At the DFT-PBEsol level, Pt5Cu (P4/mmm, No. 123) (constrained to the Au5Cu lattice) shows an average DOS within approximately ±0.2 eV of the Fermi level of 1.680 states/eV per atom, an orientationally averaged unscreened plasma frequency of 5.468 eV, an ωp (basal plane) of 5.787 eV, an intraband plasma frequency ωp (E ∥ c) of 4.767 eV, a mean ρ0 × λ over crystal directions of 6.877 10⁻¹⁶ Ω m² and a product of resistivity and electron mean free path in the ab plane of 5.853 10⁻¹⁶ Ω m².